Simulation summary

Q: What does r2SCAN on r2SCAN+rVV10 geometries give for a Cl atom (in AlCl2; bonded to Al, and to Hf of the surface; accepting an H bond from O) of the adsorbed product of the step O-H* + AlCl3 → O-AlCl2* + HCl on hydroxylated monoclinic HfO<sub>2</sub> (001) facet with 7.6 μ-OH groups per nm² (surface concentration Γ = 0.95 nm⁻²) (remark: the product may have lower forms)?
A: The ground-state QTAIM charge of Cl is -0.77 e, the QTAIM charge of Cl in the presence of the core hole, including the hole's charge is -0.01 e and the Bader electron gain ΔN of the adsorbate in response to core ionization (overestimates the transferred charge) is 0.20.